Calculated properties

At the r2SCAN level, the tantalum interstitial in wurtzite gallium nitride (P63mc, no. 186) (M_tot = 0 μ_B at q = +5, M_tot = 1 μ_B at q = +4) (remark: the same atoms are lower as another defect; an unsure charge correction; such values missed their lab check) shows an energy released on relaxing charge state +5 from the equilibrium geometry of charge state +4 to its own of 0.69 eV, a Huang–Rhys factor S for relaxation in charge state +5 from the geometry of charge state +4 of 23, an effective phonon frequency ħΩ for charge state +5 in the +5/+4 configuration coordinate diagram of 25 meV, an energy released on relaxing charge state +4 from the equilibrium geometry of charge state +5 to its own of 0.75 eV, a Huang–Rhys factor S for relaxation in charge state +4 from the geometry of charge state +5 of 25 and an effective phonon frequency ħΩ for charge state +4 in the +5/+4 configuration coordinate diagram of 26 meV. According to DD-r²SCAN, the bismuth-silicon pair (Bi(Si)–Si(i)) in diamond cubic silicon (total magnetic moment 0 μB for q = +1 and 1 μB for q = 0, metastable configuration at q = 0) (remark: such values missed their lab check) has an energy released on relaxing charge state +1 from the equilibrium geometry of charge state 0 to its own of 0.07 eV, a Huang–Rhys factor S for relaxation in charge state +1 from the geometry of charge state 0 of 4.1, an effective phonon frequency ħΩ for charge state +1 in the +1/0 configuration coordinate diagram of 18 meV, an energy released on relaxing charge state 0 from the equilibrium geometry of charge state +1 to its own of 0.07 eV, a Huang–Rhys factor S for relaxation in charge state 0 from the geometry of charge state +1 of 3.9 and an effective phonon frequency ħΩ for charge state 0 in the +1/0 configuration coordinate diagram of 18 meV. At the DD-r²SCAN level, the oxygen self-interstitial in baddeleyite (zirconium dioxide) (M_tot = 1 μ_B at q = +1, M_tot = 0 μ_B at q = 0) (remark: one charge is never the lowest (negative U); such values missed their lab check) shows an energy released on relaxing charge state 0 from the equilibrium geometry of charge state +1 to its own of 1.83 eV. According to DD-r²SCAN, the sulfur-zirconium pair (S(O)–Zr(Si)) in α-quartz silica (M_tot = 0 μ_B at q = 0, M_tot = 1 μ_B at q = -1) (remark: such values missed their lab check) has an energy released on relaxing charge state 0 from the equilibrium geometry of charge state -1 to its own of 1.32 eV, a Huang–Rhys factor S for relaxation in charge state 0 from the geometry of charge state -1 of 51, an effective phonon frequency ħΩ for charge state 0 in the 0/-1 configuration coordinate diagram of 20 meV, an energy released on relaxing charge state -1 from the equilibrium geometry of charge state 0 to its own of 1.23 eV, a Huang–Rhys factor S for relaxation in charge state -1 from the geometry of charge state 0 of 43 and an effective phonon frequency ħΩ for charge state -1 in the 0/-1 configuration coordinate diagram of 22 meV.